When a Se_S center (site 1 of 2) in AgAuS4 (P2/c) (1 in every 16 substituted) is calculated with hybrid DFT (HSE06) (remark: doubtful: it includes the strain energy of another functional's geometry), the energy of substitution is -0.07 eV. We ran r²SCAN+SOC on a Pb_Ge center (site 1 of 3) in Ge4Ir3La2Mg (C222) (1 in every 12 substituted) (remark: doubtful: it includes the strain energy of another functional's geometry) and found that its energy of substitution is 1.74 eV. We ran AM05 on a Ga_Sn center in Mg2SiSnSr (I4mm) (1 in every 5 substituted) (remark: doubtful: it includes the strain energy of another functional's geometry) and found that its energy of substitution is 0.08 eV. We ran DFT (r2SCAN) on a Cd_Nb center in hexagonal niobium diboride (1 in every 8 substituted) and found that its energy of substitution is 5.06 eV. We ran PET-OMat-S (machine-learned potential) on an Ir_Sc center in discandium carbide (P-3m1) (1 in every 18 substituted) and found that its energy of substitution is 0.41 eV. When a B_S center in Bi2Cu2LaO4S2 (C2/m) (1 in every 8 substituted) is calculated with r²SCAN+D3(BJ), the energy of substitution is 2.62 eV. When a La_Ba center (10-fold site) in barium iridate (C2/c) (1 in every 6 substituted) is calculated with DFT (PBEsol), the energy of substitution is -1.58 eV. We ran vdW-DF2 on Rh substituting for Sb (3-fold site) in Sb2AsS2 (C2/m) (1 in 12) and found that its energy of substitution is 0.59 eV. We ran SevenNet-l3i5 (machine-learned potential) on a Se_F center in AuF4Sr (I4/mcm) (1 in every 16 substituted) and found that its energy of substitution is 3.32 eV. When an Au_Pd center in PdSbV6 (Pm-3) (1 in every 4 substituted) is calculated with DFT (PBEsol), the energy of substitution is 0.05 eV. We ran hybrid DFT (HSE06) on a Si_C center (site 3 of 3) in AlC3RuTi5 (R3m) (1 in every 12 substituted) and found that its energy of substitution is 3.87 eV. When an Y_Hf center in HfMn4V (F-43m) (1 in every 4 substituted) is calculated with DFT (r2SCAN) (remark: doubtful), the energy of substitution is 1.18 eV. We ran hybrid DFT (HSE06) on Al substituting for Ga in Ba2GaSn6 (Fm-3m) (1 in 4) and found that its energy of substitution is 0.24 eV. We ran SOGGA11 on a Mg_Sn center in IrSn (P-3m1) (1 in every 18 substituted) (remark: doubtful: it includes the strain energy of another functional's geometry) and found that its energy of substitution is 0.97 eV. When a Bi_Si center in lanthanum oxyorthosilicate (P2_1/c) (1 in every 4 substituted) is calculated with DFT (PBEsol), the energy of substitution is 7.95 eV. When a Sn_Cr center (12-fold site) in CrLaOSe2 (C2/m) (1 in every 6 substituted) is calculated with DFT (r2SCAN) (remark: doubtful: it includes the strain energy of another functional's geometry), the energy of substitution is 2.16 eV.